Simulation summary

At the r2SCAN level, CaMgScN2 (P3m1) (spin-orbit: if heavy) shows a 300 K resistivity of 8-nm-wide square nanowires from r2SCAN, corrected for spin-orbit interaction where applicable of 37.1 μΩ·cm.

At the r2SCAN level, Ti2GaC MAX phase (P63/mmc) (spin-orbit: if heavy) shows a 300 K resistivity of 8-nm-wide square nanowires from r2SCAN, corrected for spin-orbit interaction where applicable of 19.3 μΩ·cm.

According to r2SCAN, Mg2ZrAlB8 (P6/mmm) has a 300 K resistivity of 8-nm-wide square nanowires from r2SCAN, corrected for spin-orbit interaction where applicable of 13.2 μΩ·cm, an electron Drude lifetime τ_D at room temperature from r2SCAN, with spin–orbit correction if any of 29.0 fs, a ρ_ph(77 K) from Ziman's formula (r2SCAN, with any SOC correction) of 0.17 μΩ·cm, a Drude plasma frequency from r2SCAN, SOC-corrected where applicable of 4.82 eV, a relative increase in electron-phonon resistivity with temperature at room temperature in r²SCAN (spin-orbit correction included, if any) of 0.621 % per K and a r2SCAN electrical resistivity anisotropy ratio (max/min, including any SOC correction) of 8.75.

According to r2SCAN, scandium monosilicide (I41/amd) (spin-orbit: if heavy) has a 300 K resistivity of 8-nm-wide square nanowires from r2SCAN, corrected for spin-orbit interaction where applicable of 50.1 μΩ·cm.

At the r2SCAN level, Sc4MgB6 (Cmmm) (spin-orbit: if heavy) shows a 300 K resistivity of 8-nm-wide square nanowires from r2SCAN, corrected for spin-orbit interaction where applicable of 23.7 μΩ·cm.

According to r2SCAN, Ni4Zn3Al (I4/mmm) (spin-orbit: if heavy) has a 300 K resistivity of 8-nm-wide square nanowires from r2SCAN, corrected for spin-orbit interaction where applicable of 10.9 μΩ·cm.

At the r2SCAN level, ZrBeB (P63/mmc) (spin-orbit: if heavy) shows a 300 K resistivity of 8-nm-wide square nanowires from r2SCAN, corrected for spin-orbit interaction where applicable of 24.5 μΩ·cm.

At the r2SCAN level, MgTi3N4 (Cmmm) (spin-orbit: if heavy) shows a 300 K resistivity of 8-nm-wide square nanowires from r2SCAN, corrected for spin-orbit interaction where applicable of 36.9 μΩ·cm.

At the r2SCAN level, scandium trialuminide (R-3m) shows a 300 K resistivity of 8-nm-wide square nanowires from r2SCAN, corrected for spin-orbit interaction where applicable of 35.6 μΩ·cm, an electron Drude lifetime τ_D at room temperature from r2SCAN, with spin–orbit correction if any of 17.8 fs, a ρ_ph(77 K) from Ziman's formula (r2SCAN, with any SOC correction) of 1.44 μΩ·cm, a Drude plasma frequency from r2SCAN, SOC-corrected where applicable of 4.00 eV, a relative increase in electron-phonon resistivity with temperature at room temperature in r²SCAN (spin-orbit correction included, if any) of 0.406 % per K and a r2SCAN electrical resistivity anisotropy ratio (max/min, including any SOC correction) of 1.14.

At the r2SCAN level, LaZn10Al2 (Fmmm) shows a 300 K resistivity of 8-nm-wide square nanowires from r2SCAN, corrected for spin-orbit interaction where applicable of 27.5 μΩ·cm, an electron Drude lifetime τ_D at room temperature from r2SCAN, with spin–orbit correction if any of 9.3 fs, a phonon-limited electrical resistivity at 77 K from the Ziman formula of 3.96 μΩ·cm, a Drude plasma frequency from r2SCAN, SOC-corrected where applicable of 5.01 eV, a relative increase in electron-phonon resistivity with temperature at room temperature in r²SCAN (spin-orbit correction included, if any) of 0.353 % per K and a r2SCAN electrical resistivity anisotropy ratio (max/min, including any SOC correction) of 1.51.

According to r2SCAN, Ca2Pd3Zn (R-3m) (spin-orbit: if heavy) has a 300 K resistivity of 8-nm-wide square nanowires from r2SCAN, corrected for spin-orbit interaction where applicable of 23.9 μΩ·cm.

At the r2SCAN level, Co3Be17Al4 (P-43m) (spin-orbit: if heavy) shows a 300 K resistivity of 8-nm-wide square nanowires from r2SCAN, corrected for spin-orbit interaction where applicable of 51.9 μΩ·cm.

At the r2SCAN level, Zr2TiB6 (P6/mmm) shows a 300 K resistivity of 8-nm-wide square nanowires from r2SCAN, corrected for spin-orbit interaction where applicable of 26.9 μΩ·cm, an electron Drude lifetime τ_D at room temperature from r2SCAN, with spin–orbit correction if any of 46.6 fs, a ρ_ph(77 K) from Ziman's formula (r2SCAN, with any SOC correction) of 0.26 μΩ·cm, a Drude plasma frequency from r2SCAN, SOC-corrected where applicable of 4.04 eV, a relative increase in electron-phonon resistivity with temperature at room temperature in r²SCAN (spin-orbit correction included, if any) of 0.533 % per K and a r2SCAN electrical resistivity anisotropy ratio (max/min, including any SOC correction) of 1.44.

At the r2SCAN level, ordered ScSe0.75S0.25 (P-3m1) (spin-orbit: if heavy) shows a 300 K resistivity of 8-nm-wide square nanowires from r2SCAN, corrected for spin-orbit interaction where applicable of 61.3 μΩ·cm.

At the r2SCAN level, SrCu2Al (P63/mmc) (spin-orbit: if heavy) shows a 300 K resistivity of 8-nm-wide square nanowires from r2SCAN, corrected for spin-orbit interaction where applicable of 13.3 μΩ·cm.

At the r2SCAN level, YNiCu4 (P-6m2) (spin-orbit: if heavy) shows a 300 K resistivity of 8-nm-wide square nanowires from r2SCAN, corrected for spin-orbit interaction where applicable of 16.7 μΩ·cm.

According to r2SCAN, Cu7Ag (Pmmm) has a 300 K resistivity of 8-nm-wide square nanowires from r2SCAN, corrected for spin-orbit interaction where applicable of 8.5 μΩ·cm, a Drude transport lifetime τ_tr at room temperature of 31.8 fs, a ρ_ph(77 K) from Ziman's formula (r2SCAN, with any SOC correction) of 0.32 μΩ·cm, a ħω_p (r²SCAN) of 8.58 eV, a relative increase in electron-phonon resistivity with temperature at room temperature in r²SCAN (spin-orbit correction included, if any) of 0.361 % per K and a r2SCAN electrical resistivity anisotropy ratio (max/min, including any SOC correction) of 1.16.

At the r2SCAN level, ordered NiGa0.5Al0.5 (P-6m2) (spin-orbit: if heavy) shows a 300 K resistivity of 8-nm-wide square nanowires from r2SCAN, corrected for spin-orbit interaction where applicable of 7.2 μΩ·cm.

According to r2SCAN, CoBe4Al (P-6m2) (spin-orbit: if heavy) has a 300 K resistivity of 8-nm-wide square nanowires from r2SCAN, corrected for spin-orbit interaction where applicable of 74.5 μΩ·cm.

At the r2SCAN level, Ti2PN (P63/mmc) (spin-orbit: if heavy) shows a 300 K resistivity of 8-nm-wide square nanowires from r2SCAN, corrected for spin-orbit interaction where applicable of 53.2 μΩ·cm.

At the r2SCAN level, LiCa4Ni3H12 (Im-3m) (spin-orbit: if heavy) shows a 300 K resistivity of 8-nm-wide square nanowires from r2SCAN, corrected for spin-orbit interaction where applicable of 17.7 μΩ·cm.

According to r2SCAN, YMg5Pd (Cmcm) (spin-orbit: if heavy) has a 300 K resistivity of 8-nm-wide square nanowires from r2SCAN, corrected for spin-orbit interaction where applicable of 17.0 μΩ·cm.

At the r2SCAN level, SrLa2Si2S2 (R-3m) (spin-orbit: if heavy) shows a 300 K resistivity of 8-nm-wide square nanowires from r2SCAN, corrected for spin-orbit interaction where applicable of 36.8 μΩ·cm.

According to r2SCAN, ScBeSi (I41md) has a 300 K resistivity of 8-nm-wide square nanowires from r2SCAN, corrected for spin-orbit interaction where applicable of 29.8 μΩ·cm, an electron Drude lifetime τ_D at room temperature from r2SCAN, with spin–orbit correction if any of 13.7 fs, a ρ_ph(77 K) from Ziman's formula (r2SCAN, with any SOC correction) of 1.15 μΩ·cm, a Drude plasma frequency from r2SCAN, SOC-corrected where applicable of 4.57 eV, a relative increase in electron-phonon resistivity with temperature at room temperature in r²SCAN (spin-orbit correction included, if any) of 0.426 % per K and a r2SCAN electrical resistivity anisotropy ratio (max/min, including any SOC correction) of 1.14.